First-principles data

## zinc-blende Ge0.5Si0.5, iridium substituting for silicon, ordered model, charge +1, no free-carrier scattering
HSE06 (partly with r2SCAN force constants) + T-matrix and Boltzmann transport results
remark: the same calculation in r2SCAN missed its lab check on dopants that give free carriers; from a small supercell, whose images affect the defect strongly; the real, disordered material conducts heat much less well
threshold defect concentration (lowering the lattice thermal conductivity at 300 K by 10%): 8.6e+17 cm⁻³
threshold defect concentration (lowering the lattice thermal conductivity at 300 K by 50%): 2.7e+19 cm⁻³

## baddeleyite-type HfO2, phosphorus substituting for oxygen, threefold O site, charge +1, P relaxed off the site, like an interstitial beside a vacancy, no free-carrier scattering, averaged over directions
PBEsol (partly with r2SCAN force constants) + T-matrix and Boltzmann transport results
remark: the same calculation in r2SCAN missed its lab check on dopants that give free carriers; the defect's scattering is probably a little low; the host's anharmonic force constants fit less well than usual
threshold defect concentration (lowering the lattice thermal conductivity at 300 K by 10%): 2.9e+19 cm⁻³
threshold defect concentration (lowering the lattice thermal conductivity at 300 K by 50%): 4.5e+20 cm⁻³

## bixbyite In2O3, carbon interstitial, charge +4, no free-carrier scattering
HSE06 (partly with r2SCAN force constants) + T-matrix and Boltzmann transport results
remark: the same calculation in r2SCAN missed its lab check on dopants that give free carriers; the defect's scattering is probably a little low
threshold defect concentration (lowering the lattice thermal conductivity at 300 K by 10%): 1.4e+19 cm⁻³
threshold defect concentration (lowering the lattice thermal conductivity at 300 K by 50%): 2.5e+20 cm⁻³

## monoclinic ZrO2 [P2_1/c, No. 14], iron interstitial, charge +3, 3 unpaired electrons, no free-carrier scattering, averaged over directions
HSE06 (partly with r2SCAN force constants) + T-matrix and Boltzmann transport results
remark: the same calculation in r2SCAN missed its lab check on dopants that give free carriers; the defect's scattering is probably a little low; leaves out scattering by the defect's spin or reorientation; the host's anharmonic force constants fit less well than usual
threshold defect concentration (lowering the lattice thermal conductivity at 300 K by 10%): 4.7e+19 cm⁻³
threshold defect concentration (lowering the lattice thermal conductivity at 300 K by 50%): 7.5e+20 cm⁻³

## diamond cubic Si [Fd-3m], interstitial Pd, neutral
PBEsol (partly with r2SCAN force constants) + T-matrix and Boltzmann transport results
remark: the same calculation in r2SCAN missed its lab check; rough, as an atom is too loosely held to be harmonic
threshold defect concentration (lowering the lattice thermal conductivity at 300 K by 10%): 2.9e+18 cm⁻³
threshold defect concentration (lowering the lattice thermal conductivity at 300 K by 50%): 5.4e+19 cm⁻³

## zinc-blende InAs [F-43m], Mo on In's site, charge +1, 2 unpaired electrons, no free-carrier scattering
HSE06 (partly with r2SCAN force constants) + T-matrix and Boltzmann transport results
remark: the same calculation in r2SCAN missed its lab check on dopants that give free carriers; the defect's scattering is probably a little low; leaves out scattering by the defect's spin or reorientation
threshold defect concentration (lowering the lattice thermal conductivity at 300 K by 10%): 3e+19 cm⁻³
threshold defect concentration (lowering the lattice thermal conductivity at 300 K by 50%): 4.9e+20 cm⁻³

## beta-Ga2O3 [C2/m], Cd on Ga's site, octahedral Ga site, charge -1, no free-carrier scattering, averaged over directions
r2SCAN + T-matrix and Boltzmann transport results
remark: this method missed its lab check on dopants that give free carriers; the defect's scattering is probably a little low
threshold defect concentration (lowering the lattice thermal conductivity at 300 K by 10%): 4.1e+19 cm⁻³
threshold defect concentration (lowering the lattice thermal conductivity at 300 K by 50%): 8.7e+20 cm⁻³

## tetragonal GeO2, boron interstitial, charge +3, no free-carrier scattering, averaged over directions
r2SCAN + T-matrix and Boltzmann transport results
remark: this method missed its lab check on dopants that give free carriers; the defect's scattering is probably a little low
threshold defect concentration (lowering the lattice thermal conductivity at 300 K by 10%): 2e+19 cm⁻³
threshold defect concentration (lowering the lattice thermal conductivity at 300 K by 50%): 2.9e+20 cm⁻³